Task: estimate the r2SCAN+rVV10 result for a surface O atom (bonded to 2 Hf, and to Hf of the adsorbate; 0.9 Å below the adsorbate-free surface's top heavy atom) beside reacted HfCp(NMe2)3 (split into C9H17HfN2 (on O) and C2H7N (with H from the slab, with no bond to the surface)) on HfO$_2$ (amorphous, 6.7 surface OH per nm²) (surface coverage 0.84 nm⁻²) (remark: one small patch, and a learned potential made the glass; other products may be lower).
Answer: shortest bond length O-Hf 2.03 Å, longest bond length O-Hf 2.14 Å and bond length O-Hf (to the adsorbate) 2.18 Å